Computed values

Crystal  Symmetry  Theory  Result
ScPdAg  Cmcm  DFT (r2SCAN)  distance between nearest silver atoms 2.79 angstrom; minimum scandium–palladium bond distance d_min 2.79 angstrom
Cu2ScCrO4  P-3m1  hybrid DFT (HSE06)  size of the largest magnetic moment inside any chromium atomic sphere 2.54 Bohr magnetons
Pr2(C2O4)(HPO3)2·4H2O  P-1  DFT (r2SCAN)  minimum hydrogen–oxygen bond distance d_min 0.97 angstrom; minimum carbon–oxygen bond distance d_min 1.25 angstrom; minimum hydrogen–phosphorus bond distance d_min 1.40 angstrom; minimum phosphorus–oxygen bond distance d_min 1.52 angstrom; minimum praseodymium–oxygen bond distance d_min 2.42 angstrom
Cu2FeSiSe4  I-42m  DFT (r2SCAN)  volume 21.1 Å³/atom
Sr4Pd3Cu  Pmm2  DFT (r2SCAN)  Pd 4d electron count per atom (filled states) 9.7; centre of gravity of the occupied Pd 4d states with respect to the Fermi energy -2.68 eV; Cu 3d electron count per atom (filled states) 9.9; centre of gravity of the occupied Cu 3d states with respect to the Fermi energy -2.82 eV
Ba2AgInO4  P4/mmm  DFT (r2SCAN)  effective mass of conduction electrons within the a–b plane 0.42 m0; conduction-band effective mass along c 0.24 m0
C10H10ClN3O2S  Cc  DFT (r2SCAN)  r2SCAN band gap before spin-orbit correction 4.02 eV
La3Ir2Sn7  Cmmm  DFT (r2SCAN)  DOS at the Fermi level 0.48 per eV per atom
SrAg2SbCl8  P2/m  r²SCAN+rVV10  volume 26.6 Å³/atom
TlPmMo2O8  P4/nnc  DFT (r2SCAN)  energy separation between the two highest valence bands 0.00 eV
Mg2PtAu  P4/mmm  DFT (r2SCAN)  ρλ along the worst axis 18.3 ×10⁻¹⁶ Ω m²
Ca2MgP2  Cmc2_1  DFT (r2SCAN)  elastic stiffness C11 123 GPa; elastic stiffness C12 32.9 GPa; elastic stiffness C13 31.4 GPa; elastic stiffness C22 94.8 GPa; elastic stiffness C23 35.2 GPa; elastic stiffness C33 70.3 GPa
Ta4Fe3  P6/mmm  DFT (r2SCAN)  wavelength of the dip in R(λ) 540 nm; reflectance at the dip 58 %
Fr2ZnS2  Ibam  r²SCAN with spin–orbit coupling  spin splitting of the valence band 0.00 meV; spin-splitting parameter α of the valence band 0.00 eV Å; magnitude of the conduction-band spin splitting 0.00 meV; conduction-band spin-splitting constant α 0.00 eV Å
AlSnAsO6  P-31c  DFT (r2SCAN)  Bader partial charge averaged over Al sites 2.59 e; Bader partial charge averaged over Sn sites 2.66 e; Bader partial charge averaged over As sites 2.93 e; Bader partial charge averaged over O sites -1.36 e
Ca2RhIr3Sn4  P-4m2  DFT (r2SCAN)  Ca 3d projected DOS at the Fermi level (states/eV per Ca atom) 0.32; Rh 4d projected DOS at the Fermi level (states/eV per Rh atom) 0.35; Ir 5d projected DOS at the Fermi level (states/eV per Ir atom) 0.48; Sn 5s projected DOS at the Fermi level (states/eV per Sn atom) 0.045; Sn 5p projected DOS at the Fermi level (states/eV per Sn atom) 0.37
KAgScTe3  P2_1/m  r²SCAN+rVV10  Te 5s electron count per atom (filled states) 1.8; centre of gravity of the occupied Te 5s states with respect to the Fermi energy -10.45 eV; Te 5p electron count per atom (filled states) 4.7; centre of gravity of the occupied Te 5p states with respect to the Fermi energy -1.83 eV
MnRh5Zn6  Immm  DFT (r2SCAN)  Mn 3d projected DOS at the Fermi level (states/eV per Mn atom) 0.17; Rh 4d projected DOS at the Fermi level (states/eV per Rh atom) 0.40; Zn 3d projected DOS at the Fermi level (states/eV per Zn atom) 0.013
NbPd4Pt2  P1  DFT (r2SCAN)  DOS at the Fermi level 0.60 per eV per atom
Rh7Sn3B2  Cmmm  DFT (r2SCAN)  Im ε_inter at ħω = 0.5 eV 34; Im ε_inter at ħω = 0.75 eV 28; Im ε_inter at ħω = 1 eV 37; Im ε_inter at ħω = 1.25 eV 42; Im ε_inter at ħω = 1.5 eV 41; Im ε_inter at ħω = 2 eV 26
ICl5  Pm  r²SCAN+rVV10  Bader partial charge averaged over I sites 1.13 e; Bader partial charge averaged over Cl sites -0.23 e
RaCr2(P2O7)2  P-1  r²SCAN+U shifted to the HSE06 gap  direct absorption edge (α = 1 μm⁻¹) 5.21 eV; calculated absorption onset energy minus bandgap 0.03 eV; direct absorption edge (α = 10 μm⁻¹) 6.38 eV; direct absorption coefficient at 589 nm 0.00 per μm; ideal solar cell efficiency for a 0.5 μm thick absorber with direct absorption only 0.0 %
NaCd2Zn2As3  R-3m  DFT (r2SCAN)  electron effective mass for density of states calculations 0.047 m0; conduction band effective density of states N_c at 300 K 2.5e+17 per cm³; splitting between the lowest and second-lowest conduction bands 0.49 eV; effective mass (holes) 0.54 m0; m_h* (DOS) 1.4 m0; effective DOS N_v (T = 300 K) 4.3e+19 per cm³
TlIrOsO6  Imma  DFT (r2SCAN)  formation energy -0.96 eV per atom